DFT results

Sc₃Pt₃AlSi₂ (space group P6̄2m) was studied in PBE, where its formation enthalpy equals -1.2 eV/atom.